Crystal & System & Method & Remark & Total number of ruptured back bonds in the cell \\
\hline
N-covered Ru(10-10) at a coverage of 2.2 N atoms/nm², starting from the clean surface & in-plane supercell area: 0.92 nm2 & r²SCAN+rVV10 & r2SCAN+rVV10's magnetism here may be an artefact & 0 \\